Computed values

| Compound | Space group | Case | Functional | Remark | Result |
|---|---|---|---|---|---|
| CaAl2SiO6 | Cc | interstitial H | r2SCAN with HSE06 band edges | - | transition level above valence band (+1/-1) 4.39 eV; transition level below conduction band (+1/-1) 2.25 eV |
| molybdenum sulfoselenide | P3̄m1 | S vacancy | r2SCAN+rVV10 with HSE06 band edges | - | transition level above valence band (0/-1) 0.94 eV; transition level below conduction band (0/-1) 0.36 eV |
| PdGeO₄ | C2/m | H at an interstitial site | DD-RSH-CAM | further charges may be stable | transition level above valence band (+1/0) 2.49 eV; transition level below conduction band (+1/0) 1.59 eV |
| SbAsTeSe2 | R3m | N on Se's site, site 3a at 0 0 0.39 | r2SCAN+rVV10 with HSE06 band edges | - | transition level above valence band (0/-1) 0.00 eV; transition level below conduction band (0/-1) 0.48 eV |